At the r²SCAN level, the wurtzite InSb(11-20) surface [No. 186] (film 7.0 angstroms in thickness) shows a mean distance to the nearest neighbour of 2.826 Å, a distance between the film's outermost nuclei of 5.134 Å and a shortest distance between two atoms of 2.807 Å.

According to PBE, the β-Co(111) surface (film 15.9 angstroms in thickness) (remark: doubtful) has a mean distance to the nearest neighbour of 2.424 Å, a distance between the film's outermost nuclei of 13.87 Å and a shortest distance between two atoms of 2.406 Å.

At the PBEsol level, the NiSiV(110) surface [No. 216] (film 3.8 angstroms in thickness) shows a mean distance to the nearest neighbour of 2.253 Å, a distance between the film's outermost nuclei of 1.956 Å and a shortest distance between two atoms of 2.213 Å.

According to LDA, the NaS2Sm(11-20) surface [No. 166] (film 4.0 angstroms in thickness) has a mean distance to the nearest neighbour of 2.613 Å, a distance between the film's outermost nuclei of 1.979 Å and a shortest distance between two atoms of 2.591 Å.

At the PBE level, the (11-20) surface of Co2NiSi6 [P-3m1] (7.6 Å film) shows a mean distance to the nearest neighbour of 2.319 Å, a distance between the film's outermost nuclei of 5.867 Å and a shortest distance between two atoms of 2.283 Å.

According to PBE, the AgAlCo(100) surface [No. 107] (film 5.8 angstroms in thickness) has a mean distance to the nearest neighbour of 2.470 Å, a distance between the film's outermost nuclei of 4.449 Å and a shortest distance between two atoms of 2.335 Å.

According to r²SCAN, the B1 MgTe(110) surface (film 12.5 angstroms in thickness) has a mean distance to the nearest neighbour of 2.827 Å, a distance between the film's outermost nuclei of 10.86 Å and a shortest distance between two atoms of 2.768 Å.

According to PBE+D3(BJ), a two-dimensional structure of In3SSe2 [No. 8] (1 monolayer) has a mean distance to the nearest neighbour of 2.604 Å, a height between the outermost atoms of 5.455 Å, a lattice constant a of 3.966 Å and a lattice constant b of 20.57 Å.